Simulation summary

[GGA-PBEsol] NaLa2Lu3 (P-3m1): bulk modulus = 30 GPa
[r²SCAN] Pd5AgAu3In (P4/mmm): E_f = -0.26 eV per atom
[r²SCAN+rVV10] NaSrSb (F-43m): net magnetization = 0.00 Bohr magnetons per atom
[r²SCAN+rVV10] Ag2Cd2Be2AlBS8 (P-4): G-modulus = 31 GPa, Young modulus = 82 GPa
[r²SCAN] KTlBa5Nb8O26 (C2/m): density = 5.41 g/cm^3, decomposition energy (negative if stable) = 47 meV atom⁻¹, cohesive energy (E_coh) = 6.35 eV per atom
[vdW-DF3-opt2] PbSnSeS (Cm): exfoliation energy = 32.6 meV/Å²
[RPBE] IrIn3 (Pnma), (011) surface: adsorption energy of atomic hydrogen at the GGA-RPBE level = -0.27 eV, adsorption energy of atomic sulfur at the GGA-RPBE level = -0.67 eV, RPBE adsorption energy difference E_ads(H) − E_ads(S) = 0.40 eV
[r²SCAN] La12OCl34 (Pm): E_f = -2.81 eV per atom